{"compound": "Au-Cu-In compound Au8CuIn2", "space_group": "Immm, #71", "system": "(001) facet, thickness t = 11.8 Å", "method": "r2SCAN meta-GGA", "computed band gap [eV]": 0.00}
{"compound": "CuAuInAlTe4", "space_group": "I-4", "method": "HSE06 hybrid DFT", "computed band gap [eV]": 0.80}
{"compound": "CaPb4S5", "space_group": "Immm", "system": "neutral Pb vacancy (site 1 of 2), 30-atom cell, from the pure elements", "method": "HSE06 hybrid DFT", "remark": "doubtful: it includes the strain energy of another functional's geometry", "formation energy E_f [eV]": 2.95}
{"compound": "lithium copper silver chloride LiCuAg2Cl4", "space_group": "I-42m, #121", "method": "PET-OMAD-S (machine-learned potential)", "bulk modulus B [GPa]": 35}
{"compound": "Ru-Rh-Ga compound RuRh2Ga3", "space_group": "P-3m1, #164", "system": "(10-10) facet, thickness t = 7.3 Å", "method": "HSE06 hybrid DFT", "remark": "doubtful: it includes the strain energy of another functional's geometry", "surface energy per unit area [J/m²]": 2.19}
{"compound": "Mg2Zn3CdSe4Te2", "space_group": "Cm", "method": "HSE06@PBE", "computed band gap [eV]": 1.55}
{"compound": "Ti-Au-Al compound Ti3Au4Al", "space_group": "I4/mmm, #139", "method": "DFT (PBEsol)", "remark": "without LO-TO splitting", "ω_max(Γ) [cm-1]": 267}
{"compound": "ZrSiO4", "space_group": "I41/amd", "system": "Ta substituting for Zr, 1 in 8", "method": "DFT (PBEsol)", "total spin moment m_s of the cell [μB]": 1, "highest spin magnetic moment among all atomic sites [μB]": 0.496}